First-principles data

Within WC, rhombohedral CrF₆Li₂Na [R3̄, no. 148] (remark: doubtful) is found to have a mean electron effective mass of 7.47 electron masses.
Within PBEsol+D3+SOC, cyclohexaselenium (Se) (external pressure of 1.5 GPa) is found to have a mean electron effective mass of 0.34 electron masses.
trigonal O₆S₂Sn [P3̄m1, no. 164] was studied in rev-vdW-DF2, where its mean electron effective mass equals 1.56 electron masses.
monoclinic CaFO [C2/m, no. 12] ((001) in-plane biaxial strain of +2.4%) was studied in HSE, where its mean electron effective mass equals 0.95 electron masses.
Within GGA-PBEsol, hexagonal O₆PbSiTe [P6̄c2, no. 188] is found to have a mean electron effective mass of 0.44 electron masses.
cubic Lu₂O₇Si₂ [Fd3̄m, no. 227] (cell parameters taken from Sc₂Si₂O₇) was studied in GGA-PBEsol, where its mean electron effective mass equals 1.06 electron masses.
A-type Gd₂O₃ ((112̄0) in-plane biaxial strain of +1.6%, no out-of-plane cell relaxation) was studied in r²SCAN (remark: doubtful), where its mean electron effective mass equals 1.71 electron masses.
Within r²SCAN, monoclinic MoO₄Zn₂ [C2/c, no. 15] (+1.2% [010] uniaxial strain) (remark: doubtful) is found to have a mean electron effective mass of 0.56 electron masses.
hexagonal HgSeSnTe [P6₃mc, no. 186] was studied in HSE, where its mean electron effective mass equals 0.16 electron masses.
Within BEEF-vdW, monoclinic AgAlO₈SSe [C2/m, no. 12] (C2/m ordered phase, 100% dissimilar pairs) is found to have a mean electron effective mass of 0.60 electron masses.
Within GGA-PBEsol, monoclinic AlLa₂LuO₆ [Pm, no. 6] (+2% [001] uniaxial strain) is found to have a mean electron effective mass of 0.53 electron masses.
Within r2SCAN+rVV10, C16H20S2 [P-1] is found to have a mean electron effective mass of 2.58 electron masses.
Within MS-PBEl, C24H16F4I2N2 [P-1] (+2.4% uniaxial strain along [010]) (remark: doubtful) is found to have a mean electron effective mass of 6.19 electron masses.
Within r²SCAN, LaAsO4 [I41/a] is found to have a mean electron effective mass of 0.66 electron masses.
monoclinic Hf₃O₁₈Y₄Zr₃ [Cm, no. 8] (external pressure of 7.5 GPa) was studied in HSE (remark: doubtful), where its mean electron effective mass equals 0.88 electron masses.
Within r²SCAN, CuNCO [Cm] (+2.4% uniaxial strain along [010]) is found to have a mean electron effective mass of 1.36 electron masses.
tetragonal AgCd₂GaS₄ [I4̄2m, no. 121] was studied in GGA-PBEsol, where its mean electron effective mass equals 0.12 electron masses.
C10H10Cl2CdN6O2 [P-1] (+2.4% biaxial strain in the (001) plane) was studied in r2SCAN+D3(BJ) (remark: doubtful), where its mean electron effective mass equals 4.09 electron masses.
Within HSE, triclinic Al₅AsGaN₅ [P1, no. 1] is found to have a mean electron effective mass of 0.27 electron masses.
CAuClSe [Cmcm] (-1.5% biaxial strain in the (010) plane, other dimensions held) was studied in r2SCAN+D3(BJ) (remark: doubtful), where its mean electron effective mass equals 0.94 electron masses.
α-Li₃N was studied in DFT-LDA, where its mean electron effective mass equals 0.36 electron masses.
Within r2SCAN+D3(BJ), GeI4 [I-42m] (at 6 GPa) is found to have a mean electron effective mass of 0.37 electron masses.
Within GGA-PBEsol, monoclinic CaCs₂S₄Zn₂ [C2/m, no. 12] (+1% [010] uniaxial strain) is found to have a mean electron effective mass of 0.28 electron masses.
Within rVV10, monoclinic C₅H₈F₄N₂O [C2/c, no. 15] ((001) in-plane biaxial strain of +1.5%) (remark: doubtful) is found to have a mean electron effective mass of 2.91 electron masses.
Within GGA-PBEsol, rhombohedral AsO₆Y₃ [R3̄, no. 148] is found to have a mean electron effective mass of 2.30 electron masses.
Within r2SCAN+rVV10, orthorhombic Hf₂O₆PbSr [Imm2, no. 44] is found to have a mean electron effective mass of 0.47 electron masses.
Sc2GeO5 [C2/c] (-1% uniaxial strain along [010]) was studied in SG4, where its mean electron effective mass equals 0.91 electron masses.
tetragonal MgMo₂O₈Pb [I4̄, no. 82] was studied in HSE, where its mean electron effective mass equals 1.33 electron masses.
Within BEEF-vdW, triclinic Hf₃PtSe₈ [P1̄, no. 2] (ordered, space group P1̄) (remark: doubtful: the gap is so narrow that the bands may be inverted) is found to have a mean electron effective mass of 0.64 electron masses.
ilmenite-type O₃TiZn [R3̄, no. 148] (-1% [0001] uniaxial strain) was studied in revTPSS, where its mean electron effective mass equals 3.13 electron masses.
Within GGA-PBEsol, rhombohedral Al₅As₇Ga₃P [R3m, no. 160] is found to have a mean electron effective mass of 0.08 electron masses.
Within r²SCAN, CdZn4SeTe4 [Cm] (+1.2% shear strain between [0001] and [1-100]) is found to have a mean electron effective mass of 0.13 electron masses.